First-principles data

GGA-PBEsol run on NbW2Al in I41/amd finished: N(E) within ~0.4 eV of EF = 0.837 states/eV per atom, arithmetic mean of the Voigt and Reuss shear moduli = 61.33 GPa, polycrystalline Young's modulus (Hill) = 168.3 GPa, highest zone-center phonon frequency of the computed cell = 310.8 cm^-1, energy relative to the I4/mmm ordering = -15.26 meV/atom, isotropic Poisson ratio (VRH) = 0.372
r²SCAN+rVV10 run on BaIn2 in No. 74 finished: N(E) within ~0.4 eV of EF = 0.252 states/eV per atom
HSE run on Cu3AgAl3 in No. 1, P1 order with 50% unlike pairs finished: N(E) within ~0.4 eV of EF = 0.229 states/eV per atom
SCAN+rVV10 run on Co4Au5 in No. 139, no spin finished: N(E) within ~0.4 eV of EF = 1.826 states/eV per atom
GGA-PBEsol run on MgPt2Ni in No. 123, no spin finished: N(E) within ~0.4 eV of EF = 0.973 states/eV per atom, total energy relative to the FM-initialised calculation = 7.14 meV per Ni atom
OFR2 run on Zr2Ti2Ru3N7 in No. 160 finished: N(E) within ~0.4 eV of EF = 0.319 states/eV per atom
r²SCAN run on W10O29 in P2/m finished: N(E) within ~0.4 eV of EF = 0.112 states/eV per atom
GGA-PBEsol run on MnAl in No. 123, spins 120° spiral finished: N(E) within ~0.4 eV of EF = 0.908 states/eV per atom, largest local spin magnetic moment μ_spin = 2.228 μB, energy relative to the solution from a ferromagnetic initial guess = 146.3 meV per Mn atom [observed: MnAl (τ, P4/mmm): ordered moment = 1.94 μB (for Mn)]
WC run on PdAgCuS4 in Imma (remark: doubtful: the average over energy may be far from the value at the Fermi level itself, and can even change the other way) finished: N(E) within ~0.4 eV of EF = 0.502 states/eV per atom
r²SCAN+D3(BJ) run on VW3Se8 in Pmm2, -1.5% biaxial strain in the (010) plane, other dimensions held finished: N(E) within ~0.4 eV of EF = 0.281 states/eV per atom, E(ε) − E(0) = 6.986 meV/atom, mean in-plane stress σ∥ (positive = tensile) = -3.768 GPa
r²SCAN run on SrCa2Cu9 in R-3m, -1% biaxial strain in the (0001) plane finished: N(E) within ~0.4 eV of EF = 0.425 states/eV per atom, E(ε) − E(0) = 1.617 meV/atom, mean in-plane stress σ∥ (positive = tensile) = -1.191 GPa
r²SCAN+D3(BJ) run on Sn4SeS3Te4 in Cm, +2.4% shear strain between [010] and [100] finished: N(E) within ~0.4 eV of EF = 0.175 states/eV per atom, E(ε) − E(0) = 0.474 meV/atom, shear stress σs = 0.223 GPa
r²SCAN run on Cu10AlIn in P-62m, +2% biaxial strain in the (0001) plane finished: N(E) within ~0.4 eV of EF = 0.278 states/eV per atom, E(ε) − E(0) = 7.774 meV/atom, mean in-plane stress σ∥ (positive = tensile) = 5.119 GPa
DFT-LDA run on Zr2WTiTe8 in No. 12, -4.5% biaxial strain in the (100) plane finished: N(E) within ~0.4 eV of EF = 0.580 states/eV per atom
rev-vdW-DF2 run on FePtF6 in No. 163, spins ferromagnetic finished: N(E) within ~0.4 eV of EF = 0.434 states/eV per atom, spin polarization near the Fermi level = -96.26 %, largest local spin magnetic moment μ_spin = 3.786 μB
GGA-PBEsol run on Ti3NbO8 in No. 65 finished: N(E) within ~0.4 eV of EF = 0.670 states/eV per atom, spin polarization near the Fermi level = 41.40 %, largest local spin magnetic moment μ_spin = 0.243 μB
SCAN+rVV10 run on BaW2O4 in I41/amd finished: N(E) within ~0.4 eV of EF = 0.711 states/eV per atom
r²SCAN run on CaCr2O5 in No. 11 (remark: not the ground state) finished: N(E) within ~0.4 eV of EF = 0.258 states/eV per atom, spin polarization near the Fermi level = 43.22 %
GGA-PBEsol run on MnFeNi6 in No. 123, +1.2% shear strain between [110] and [001] finished: N(E) within ~0.4 eV of EF = 0.926 states/eV per atom, spin polarization near the Fermi level = -16.15 %, largest local spin magnetic moment μ_spin = 3.182 μB, E(ε) − E(0) = 0.731 meV/atom, shear stress σs = 1.806 GPa
GGA-PBEsol run on Pt2NiAl3 in No. 122 finished: N(E) within ~0.4 eV of EF = 0.569 states/eV per atom, energy relative to the P-4m2 ordering = 7.429 meV/atom
GGA-PBEsol run on Ca2CoCuN2 in Pmmm finished: N(E) within ~0.4 eV of EF = 0.439 states/eV per atom, largest local spin magnetic moment μ_spin = 0.848 μB
GGA-PBEsol run on Al5GaAs5Se in No. 1, on the lattice of ScAl5As5Se finished: N(E) within ~0.4 eV of EF = 0.338 states/eV per atom
GAM run on Bi6Se5 in C2/m finished: N(E) within ~0.4 eV of EF = 0.463 states/eV per atom
GGA-PBEsol run on V4GaS8 in F-43m, +1.5% biaxial strain in the (001) plane, other dimensions held finished: N(E) within ~0.4 eV of EF = 0.653 states/eV per atom, E(ε) − E(0) = 4.420 meV/atom, mean in-plane stress σ∥ (positive = tensile) = 2.872 GPa